* amorphous SiO2 surface bearing 4.1 OH per square nanometer, etch step (*O)SiF3 + HCl(g) + NH3(g) → *OH + NH3(g) + SiClF3(g) (HCl breaking the last Si-O back bond, with NH3 as the proton's relay; once the site has reacted with 2 HF), Si center with bond distances of 1.56, 1.57 and 1.57 Å to F and 1.60 Å to O before reaction, 1.60 Å bond cleaved, 1.45 nm² simulation cell: r2SCAN+rVV10 (remark: one patch of a glass that a learned potential made; one site of one small amorphous model; the saddle covers only a later part of the step; the surface is metastable, as it has a lower form) zero-point correction to the transition-state energy (relative to the separated reactants) 0.20 eV
* amorphous SrTiO3, reaction Sr-O + H2 → Sr-H + H-O of one molecule with one Sr-O bond, at one 2.59 Å bond picked as typical, with the attacked Sr bonded to 7 O, and the leaving O to 1 Ti and 3 Sr at angles of 89°, 97° and 110° to the bond: r2SCAN+rVV10 (remark: a learned potential made the glass; other bonds change too; reducing the cations instead may be far more favourable; the attacked bond doesn't fully break) zero-point correction to the transition-state energy (relative to the free gas and the empty glass) 0.09 eV, zero-point correction to the reaction energy (from the free gas and the empty glass) 0.22 eV
* a-HfSiO4, reaction Hf-O + H2S → Hf-SH + H-O of one molecule with one Hf-O bond, scission of a representative 2.06 Å bond, with 6 O around the attacked hafnium and 3 Hf around the leaving oxygen, whose other bonds lie 111° and 115° from it: r2SCAN+rVV10 (remark: a learned potential made the glass; other bonds change too; the attacked bond doesn't fully break) zero-point correction to the transition-state energy (relative to the free gas and the empty glass) 0.02 eV, zero-point correction to the reaction energy (from the free gas and the empty glass) 0.18 eV